crystal; symmetry; case; method; remark; electron affinity χ [eV]
tantalum nitride; I41md; (110) surface plane, thickness t = 13.3 Å; HISS+SOC; -; 2.31
INU; P4/nmm; isolated sheet, 1L; HISS; doubtful; 3.33
InS3Si; -; isolated sheet; DFT-r2SCAN; -; 4.41
CsH2O2P; Pnma; (100) surface plane, thickness t = 12.7 Å; rSCAN; -; 0.51
ordered Ga0.2Al0.8P0.4Sb0.6; Cm; (010) surface plane, thickness t = 8.3 Å; rev-vdW-DF2; -; 4.30
Ga4BP4Sb; -; (11-20) film, about 8 Å thick (on the ordered crystal's own axes), with N for the outermost P; DFT-r2SCAN; -; 3.90
HNSr; I4mm; (110) surface plane, thickness t = 10.6 Å; DFT-r2SCAN; -; 1.02
ordered AgTe0.5S0.5; Cmc21; (100) surface plane, thickness t = 6.7 Å; SG4; -; 4.00
ilmenite-type ZnSiO3; R-3; (11-20) surface, 4.8 Å film; DFT (LDA); -; 4.46
CdSn3Se4; P4/mmm; (110) surface, 5.9 Å film; DFT-HSE06; -; 3.49
In2SSe2; -; Te-on-Se substitution (TeSe) (site 1 of 2) in a sheet, 1-in-8 replacement; DFT-PBEsol; -; 4.55
GeInTe3; R-3; isolated sheet, 2-layer-thick film; TM; -; 4.27